{"formula": "HfNa₂TeO₆ (112̄)", "sg": "P2₁/c", "xc": "DFT-r2SCAN", "specific surface energy [J m-2]": 1.53}
{"formula": "BeSi₃As₂", "sg": "I4̄m2", "xc": "HSE06 with spin-orbit coupling", "offset of the lowest direct bandgap above the fundamental bandgap (HSE06 hybrid functional with spin–orbit interaction) [eV]": 0.00, "HSE06 energy gap without minus with spin-orbit interaction [eV]": 0.06}
{"formula": "YBiMg₆O₉ (yttrium bismuth magnesium oxide)", "sg": "P2₁/m", "xc": "r2SCAN+U", "volume [Å³ per atom]": 11.5}
{"formula": "Co3NiSi4", "sg": "P1", "xc": "DFT-r2SCAN", "formation energy from the elements [eV atom⁻¹]": -0.42}
{"formula": "Ra₂₁Hg₁₄Sb₄ (radium mercury antimonide)", "sg": "Fmmm", "xc": "r2SCAN+rVV10", "D_calc [g/cm3]": 8.29, "formation energy with respect to competing phases [meV atom⁻¹]": 56, "E_coh [eV atom⁻¹]": 2.08, "D(EF) [per eV per atom]": 0.67}
{"formula": "Mn₄As₃Te", "sg": "Cmmm", "xc": "DFT-r2SCAN", "volume [Å³ per atom]": 19.5}
{"formula": "intermetallic Au₃GaAl₈", "sg": "R3m", "case": "hydrogen interstitial", "xc": "DFT-r2SCAN", "Eb of one added H atom [eV]": -0.71, "volume change on inserting one H atom [Å³]": 5.1, "net cell magnetic moment change ΔM for one added H atom [μB]": 0.00}
{"formula": "intermetallic SrYRh₂", "sg": "Pmmn", "xc": "DFT-PBEsol", "volume [Å³ per atom]": 23.8}
{"formula": "RhTi4Se8", "sg": "P-3m1", "xc": "DFT-r2SCAN", "bulk elastic modulus [GPa]": 66}
{"formula": "Ba₄Be₄Ge₁₉ (barium beryllium germanide)", "sg": "I4̄3m", "case": "phosphorus replacing germanium", "xc": "a hydrogen-like model (on r2SCAN's band mass)", "remark": "a hydrogen-like estimate", "depth of the P donor level below the CBM [eV]": 0.01, "deepest defect energy level (above the VBM or below the CBM, whichever is closer) [eV]": 0.01}
{"formula": "InGaN₂ (indium gallium nitride)", "sg": "P4̄m2", "xc": "DFT-HSE06", "formation energy from the elements [eV atom⁻¹]": -0.19}
{"formula": "Th₄Ge₃Bi (100)", "sg": "Pm3̄m", "xc": "DFT-r2SCAN", "remark": "on the ThGe side of (100), N next to Th, H to Ge and Th", "dissociation barrier of adsorbed NH₃ (r2SCAN) [eV]": 0.88, "transition-state energy ETS for dissociative adsorption of NH₃ (r²SCAN) [eV]": -0.16, "r2SCAN dissociative adsorption energy of NH₃ (adjacent fragments) [eV]": -0.87}
{"formula": "intermetallic Zr₂WRe₃", "sg": "R3̄", "xc": "DFT-r2SCAN", "D_calc [g/cm3]": 14.50, "formation energy with respect to competing phases [meV atom⁻¹]": 0, "E_coh [eV atom⁻¹]": 7.35, "D(EF) [per eV per atom]": 0.84}
{"formula": "CsY6Au14", "sg": "P4/mmm", "xc": "DFT-r2SCAN", "G-modulus [GPa]": 27, "elastic modulus (E) [GPa]": 71}
{"formula": "Mo₂SiSe₂S₄", "sg": "P2₁/c", "xc": "DFT-r2SCAN", "net magnetization [μ_B/atom]": 0.00}
{"formula": "Ti2TaO2N", "sg": "P3121", "xc": "DFT-r2SCAN", "D_calc [g/cm3]": 8.43, "formation energy with respect to competing phases [meV atom⁻¹]": 68, "E_coh [eV atom⁻¹]": 6.93, "D(EF) [per eV per atom]": 0.11}
{"formula": "HfBi₄PbSr₁₀O₂₄", "sg": "P1̄", "xc": "DFT-r2SCAN", "D_calc [g/cm3]": 6.84, "formation energy with respect to competing phases [meV atom⁻¹]": 9, "E_coh [eV atom⁻¹]": 4.95}
{"formula": "Y7Ir6", "sg": "I4/mmm", "xc": "DFT-r2SCAN", "area-averaged γ of the equilibrium crystal shape (ECS) [J m-2]": 1.22, "Wulff area ratio A_{hkl}/A_total for the dominant form [%]": 40, "flatness of the Wulff construction": 1.61, "elongation of the crystal's equilibrium form": 1, "sphericity of the equilibrium crystal shape": 0.88, "energy of formation of a 5 nm nanocrystal [eV atom⁻¹]": -0.600}
{"formula": "RbBa2HfTaO7", "sg": "P4/mmm", "xc": "DFT-r2SCAN", "area-averaged γ of the equilibrium crystal shape (ECS) [J m-2]": 0.51, "Wulff area ratio A_{hkl}/A_total for the dominant form [%]": 65, "flatness of the Wulff construction": 3.44, "elongation of the crystal's equilibrium form": 1, "sphericity of the equilibrium crystal shape": 0.70, "energy of formation of a 5 nm nanocrystal [eV atom⁻¹]": -3.133}
{"formula": "Zr₂KO₂N", "sg": "P6̄m2", "xc": "DFT-r2SCAN", "formation energy from the elements [eV atom⁻¹]": -2.47}
{"formula": "Ce₆VO₁₂ (cerium vanadium oxide)", "sg": "R3̄", "xc": "DFT-r2SCAN", "largest atomic magnetic moment [μB]": 1.54, "magnetization [T]": 0.21, "unsigned degree of spin polarisation at EF [%]": 100, "ferromagnetic stabilization energy relative to the lowest competing magnetic order [meV per magnetic atom]": 78}
{"formula": "HfTi2Sn3B2O9N2", "sg": "P312", "xc": "DFT-HSE06", "calculated Eg^dir [eV]": 2.81, "calculated band gap including spin-orbit coupling [eV]": 2.39}
{"formula": "RbTi6Cl7", "sg": "P3", "xc": "r2SCAN+rVV10", "bulk elastic modulus [GPa]": 33}
{"formula": "intermetallic CoPdPt₂", "sg": "R3m", "xc": "DFT-r2SCAN", "formation energy from the elements [eV atom⁻¹]": -0.05}
{"formula": "La₃Ni₂Si₂ (lanthanum nickel silicide)", "sg": "Immm", "xc": "DFT-r2SCAN", "D_calc [g/cm3]": 6.06, "formation energy with respect to competing phases [meV atom⁻¹]": 48, "E_coh [eV atom⁻¹]": 4.98, "D(EF) [per eV per atom]": 0.79}
{"formula": "Zr3Al3C5", "sg": "P63/mmc", "xc": "DFT-r2SCAN", "calculated band gap [eV]": 0.00, "lab value": "band gap 0 eV (metallic, no gap)"}
{"formula": "CuBe₂InSe₄ (copper beryllium indium selenide)", "sg": "I4̄", "xc": "DFT-HSE06", "volume [Å³ per atom]": 20.5}
{"formula": "intermetallic Ir₆BeZnGa₄ (110)", "sg": "P4mm", "xc": "DFT-PBEsol", "specific surface energy [J m-2]": 1.90}
{"formula": "NdSmAl2O6", "sg": "R32", "case": "interstitial H", "xc": "DFT-r2SCAN", "remark": "4f moments left out", "Eb of one added H atom [eV]": -3.69, "volume change on inserting one H atom [Å³]": 4.9, "net cell magnetic moment change ΔM for one added H atom [μB]": 0.00}
{"formula": "intermetallic Pt₃In", "sg": "I4/mmm", "case": "NSP calculation", "xc": "DFT-r2SCAN", "G-modulus [GPa]": 51, "elastic modulus (E) [GPa]": 142}
{"formula": "Ba₄Cu₃O₇ (barium copper oxide)", "sg": "I4̄3m", "case": "ion: O, by: vacancy, directions: 3", "xc": "a search for hops corrected in HSE06 (with a learned potential, which alone relaxed some or all structures)", "O vacancy migration barrier for 3D diffusion (HSE06) [eV]": 0.46}
{"formula": "intermetallic Cu₃Hg₄Ga", "sg": "P4/mmm", "xc": "DFT-r2SCAN", "volume [Å³ per atom]": 17.5}